Computed values

## ZrHfSc2Y2O10 (No. 8)
GGA-PBE results
remark: doubtful
electron band mass: 2.43 mₑ

## AlCuAg (No. 156), (11-20) surface, thickness t = 5.6 Å
GGA-PBEsol results
surface formation energy: 1.2 J/m^2

## diiron carbide (Fe2C) (No. 58), (001) surface, thickness t = 7.0 Å
GGA-PBE results
magnetization M: 1.2 μ_B/atom

## ordered Mg2Si0.75Ge0.25 (No. 221)
DFT-LDA results
polycrystalline transverse sound velocity: 4.587 km s⁻¹
Debye temperature ΘD from the average sound velocity: 546.0 K

## alpha-aluminum hydride, (11-20) surface, thickness t = 9.0 Å
GGA-PBE results
ionization energy: 6.6 eV

## ordered SnS1.5Se0.5 (No. 2), neutral sulfur self-interstitial (S_{i}), 24-atom supercell
PBE+D3(BJ) results
theoretical maximum gap around the Fermi energy: 0.329 eV
theoretical gap between the highest occupied and lowest unoccupied levels: 0.329 eV

## Ag4Na4SeSTe2 (No. 107), neutral vacant tellurium site (Va_{Te}), 24-atom supercell
HSE06@PBE results
theoretical maximum gap around the Fermi energy: 1.101 eV
theoretical gap between the highest occupied and lowest unoccupied levels: 1.101 eV

## Cu4OSe (No. 215)
r²SCAN+D4 results
volume per atom: 17 Å³ per atom

## ordered BeSe0.75S0.25 (No. 215), neutral vacant sulfur site (Va_{S}), 64-atom supercell
r2SCAN meta-GGA results
theoretical maximum gap around the Fermi energy: 2.188 eV
theoretical gap between the highest occupied and lowest unoccupied levels: 2.188 eV

## Zr2MgO5 (No. 63)
GGA-PBEsol results
remark: without LO-TO splitting
highest phonon wavenumber at q = 0 (without LO–TO splitting): 719 cm-1

## VReS3Te (No. 31), 2D form, number of layers: 1
PBE+D3(BJ) results
energy of cleavage: 0.6 J/m^2

## BiSbSeTe2 (P21/m), sheet, 2 layers
r²SCAN+rVV10 results
electron band mass: 0.10 mₑ

## ordered CdS0.2Se0.8 (No. 44), (100) surface, thickness t = 6.5 Å
r2SCAN meta-GGA results
electron affinity χ: 4.0 eV

## Li2TaNbO6 (R-3)
GGA-PBEsol results
harmonic average of the effective mass of holes over crystal directions: 1.764 mₑ
GH: 99.41 GPa
Young's modulus E in the Hill approximation: 243.9 GPa
elastic tensor component C11: 270.3 GPa
elastic tensor component C12: 51.69 GPa

## YLuTa2O8 (C2), neutral Lu interstitial, 24-atom cell, from the pure elements
PET-OMat-S (machine-learned potential) results
ΔEf: 3.2 eV

## Ta2ScLaO8 (No. 21)
GGA-PBEsol results
volume per atom: 15 Å³ per atom

## ordered Hf0.5Ti0.5C (No. 166), (11-20) surface, thickness t = 4.7 Å
DFT-LDA results
electronic DOS in a window of about ±0.2 eV centered on the Fermi energy: 0.463 states/eV per atom

## ScLuO2Br2 (No. 99), 2D form, number of layers: 1
optB88-vdW results
theoretical band gap: 3.4 eV

## Hf2TiCN2 (Imm2), neutral N-on-C antisite, 30-atom cell
GGA-PBE results
average outward displacement of the defect's nearest neighbors: 0.020 Å
maximum host-atom displacement: 0.041 Å

## Ge5SiAsP5, neutral arsenic antisite on the phosphorus site (As_{P}) (site 3 of 5) in a sheet, 36-atom host supercell, chemical potentials taken from the elemental phases
r2SCAN meta-GGA results
remark: doubtful: it includes the strain energy of another functional's geometry
ΔEf: -0.1 eV

## D019 Ni3Zr, nickel-site platinum (Pt_{Ni}), 1/18 substitution
AM05 results
electronic DOS in a window of about ±0.4 eV centered on the Fermi energy: 0.363 states/eV per atom

## Ta12Ga3Ge (Fm-3)
MACE-MPA-0 (machine-learned potential) results
polycrystalline transverse sound velocity: 2.164 km s⁻¹
Debye temperature ΘD from the average sound velocity: 280.2 K

## tantalum pentoxide (Ta2O5) (No. 65), neutral vacant oxygen site (Va_{O}) (site 2 of 3), 28-atom supercell
GGA-PBEsol results
average outward displacement of the defect's nearest neighbors: -0.019 Å
maximum host-atom displacement: 0.142 Å

## SnW2S6 (No. 156), sulfur-site selenium (Se_{S}) (site 3 of 6), 1/24 substitution
PBE+D3(BJ) results
energy of substitution: 0.4 eV

## vacancy-ordered double perovskite Rb2WCl6 (Fm-3m), (111) surface, 22.7 Å film
GGA-PBEsol results
surface formation energy: 0.1 J/m^2

## zirconium silicon sulfide (ZrSiS) (No. 129), (100) surface, thickness t = 7.0 Å
GGA-PBEsol results
surface formation energy: 1.7 J/m^2

## MnMo (No. 65), (010) surface, thickness t = 8.5 Å
MACE-MPA-0 (machine-learned potential) results
surface formation energy: 2.6 J/m^2

## GePtS2Se2 (P2/m), sheet, 2 layers
r²SCAN+rVV10 results
electron affinity χ: 4.9 eV

## Cu2MnPtS4 (Fmm2)
GGA-PBE results
electronic DOS in a window of about ±0.4 eV centered on the Fermi energy: 0.561 states/eV per atom
spin polarization ratio near the Fermi energy: 19.76 %
highest spin moment of any atom: 2.142 μ_B

## CuNi2Co (No. 25)
EAM (force field) results
remark: without LO-TO splitting
highest phonon wavenumber at q = 0 (without LO–TO splitting): 311 cm-1

## aluminum arsenide (AlAs) (No. 205), (001) surface, thickness t = 7.0 Å
r2SCAN meta-GGA results
surface formation energy: 0.4 J/m^2

## europium telluride (EuTe) (No. 225), (001) surface, thickness t = 9.6 Å
GGA-PBEsol results
surface formation energy: 0.4 J/m^2